DFT results

r2SCAN+U gives Zn5Ni2O9 (110) in I41/acd, No. 142 (no spin) a surface energy of 1.18 J/m2.
r2SCAN meta-GGA predicts that Mg5Ga3 (112) in I4/mcm, No. 140 has a surface energy of 0.72 J/m2.
r2SCAN meta-GGA predicts that OsSi7 (12-32) in R-3, No. 148 has a surface energy of 1.29 J/m2.
r2SCAN meta-GGA predicts that Co4PtGa5 (10-17) in R-3m, No. 166 has a surface energy of 1.46 J/m2.
r2SCAN meta-GGA predicts that the (101) surface of Co2OsSi4 in I41/a (no spin) has a surface energy of 2.20 J/m2.
r2SCAN meta-GGA predicts that CsBaVO4 (011) in P212121, No. 19 has a surface energy of 0.41 J/m2.
r2SCAN meta-GGA gives Sc3SiTe2 (01-13) in P-3m1, No. 164 a surface energy of 0.68 J/m2.
r2SCAN meta-GGA predicts that the (001) surface of CdZnAsP in P212121 has a surface energy of 0.58 J/m2.
r2SCAN meta-GGA gives RuOs2Al2Ge3 (102) in P-4n2, No. 118 (remark: perhaps lowered by a distortion) a surface energy of 2.10 J/m2.
r2SCAN meta-GGA predicts that BeCdZn2P4 (10-2) in P21, No. 4 has a surface energy of 0.69 J/m2.
r2SCAN meta-GGA gives the (10-17) surface of KYHf3CN4 in R3m (remark: may be polar) a surface energy of 1.56 J/m2.
r2SCAN meta-GGA gives the (112) surface of Zr4Si7 in P-4m2 a surface energy of 1.66 J/m2.
r2SCAN+rVV10 gives a (211)-oriented surface of nitrosyl fluoride (NOF) in Pnma, No. 62 a surface energy of 0.14 J/m2.
r2SCAN+rVV10 predicts that CaSn4Te5 (310) in I4/m, No. 87 has a surface energy of 0.32 J/m2.
r2SCAN meta-GGA gives Fe2PdPt (101) in P4/mmm, No. 123 a surface energy of 2.09 J/m2.
r2SCAN+U+rVV10 gives a (101)-oriented surface of strontium nickelate (SrNiO3) in C2/m, No. 12 (no spin) (remark: may be polar) a surface energy of 1.56 J/m2.
r2SCAN meta-GGA predicts that W3Ge (310) in Pm-3n, No. 223 has a surface energy of 2.65 J/m2.
r2SCAN meta-GGA predicts that Sc2ReTc3 (11-22) in P63/mmc, No. 194 has a surface energy of 2.53 J/m2.
r2SCAN+D4 gives W2Si3As3SeS3 (10-13) in P-6, No. 174 (remark: may be polar) a surface energy of 0.92 J/m2.
r2SCAN meta-GGA gives the (010) surface of CaBi4Ti4O15 in Cmc21 (remark: perhaps lowered by a distortion) a surface energy of 0.99 J/m2.
r2SCAN+rVV10 gives ordered GeSe0.25S1.75 (001) in C2/c, No. 15 a surface energy of 0.13 J/m2.
r2SCAN+rVV10 predicts that the (111) surface of Cs3TaSb8 in C2 has a surface energy of 0.19 J/m2.
r2SCAN meta-GGA predicts that NaAuS (130) in C2/m, No. 12 has a surface energy of 0.27 J/m2.
r2SCAN+rVV10 predicts that the (10-16) surface of NaGa3SnP4 in P3m1 (remark: may be polar) has a surface energy of 0.93 J/m2.
r2SCAN meta-GGA gives Mg3Rh4Al (110) in Im-3m, No. 229 a surface energy of 1.83 J/m2.
r2SCAN meta-GGA predicts that the (0001) surface of KY2AgO4 in P-3m1 (remark: may be polar) has a surface energy of 1.89 J/m2.
r2SCAN meta-GGA gives the (112) surface of Ba2PbTiO6 in P4mm (remark: may be polar) a surface energy of 1.14 J/m2.
r2SCAN meta-GGA predicts that CeCdN2 (01-11) in P3m1, No. 156 (remark: may be polar) has a surface energy of 1.03 J/m2.
r2SCAN meta-GGA gives KTlZnSiTe4 (100) in I222, No. 23 a surface energy of 0.19 J/m2.
r2SCAN meta-GGA gives L21 Fe2TaGa (110) a surface energy of 2.16 J/m2.
r2SCAN+rVV10 predicts that the (11-20) surface of Nd(OH)3 in P63/m has a surface energy of 0.65 J/m2.
r2SCAN meta-GGA predicts that PtCu4 (231) in I4/m, No. 87 has a surface energy of 1.68 J/m2.